Calculated properties

AM05 run on tetragonal NbCo4Al5 in P4/mmm, tetragonal finished: N(E) within ~0.4 eV of EF = 0.527 states/eV per atom
vdW-DF3-opt1 run on CaRuBN in P4/nmm finished: N(E) within ~0.4 eV of EF = 0.520 states/eV per atom
DFT-PBEsol run on trigonal MgScGa in P31m, trigonal, silicon at the gallium position (next to 6 Mg and 3 Sc), 1 in 9 finished: N(E) within ~0.4 eV of EF = 0.549 states/eV per atom
DFT-HSE06 run on trigonal Co2In3 in P-3m1, trigonal, zinc at the cobalt position, 1 in 12 (remark: doubtful: the cells may differ in a second way, such as a distortion that only some of them made, so their differences needn't come from the stated change) finished: N(E) within ~0.4 eV of EF = 0.260 states/eV per atom, near-EF spin polarization = -29.70 %, total magnetic moment per cell = 13.67 μB, largest local magnetic moment (spin contribution) = 1.759 μB